{"compound": "K2CdO2", "space_group": "Pbcn", "method": "r2SCAN meta-GGA", "lattice thermal conductivity along a at 300 K by the Boltzmann equation in r2SCAN [W/(m K)]": 1.37, "lattice thermal conductivity along b at 300 K by the Boltzmann equation in r2SCAN [W/(m K)]": 1.79, "lattice thermal conductivity along c at 300 K by the Boltzmann equation in r2SCAN [W/(m K)]": 2.41, "free path beyond which half of the heat is carried at 300 K by the Boltzmann equation in r2SCAN [nm]": 22.8, "mean lattice thermal conductivity with one isotope of each element at 300 K by the Boltzmann equation in r2SCAN [W/(m K)]": 1.86, "share of the heat-carrying phonons' scattering that is by four-phonon collisions at 300 K by the Boltzmann equation in r2SCAN [%]": 10.0}
{"compound": "strontium arsenide Sr3As4", "space_group": "Fdd2", "method": "r2SCAN+rVV10", "lattice thermal conductivity along a at 300 K by the Boltzmann equation in r2SCAN [W/(m K)]": 1.96, "lattice thermal conductivity along b at 300 K by the Boltzmann equation in r2SCAN [W/(m K)]": 1.69, "lattice thermal conductivity along c at 300 K by the Boltzmann equation in r2SCAN [W/(m K)]": 1.87, "free path beyond which half of the heat is carried at 300 K by the Boltzmann equation in r2SCAN [nm]": 31.2, "mean lattice thermal conductivity with one isotope of each element at 300 K by the Boltzmann equation in r2SCAN [W/(m K)]": 1.84, "share of the heat-carrying phonons' scattering that is by four-phonon collisions at 300 K by the Boltzmann equation in r2SCAN [%]": 4.5}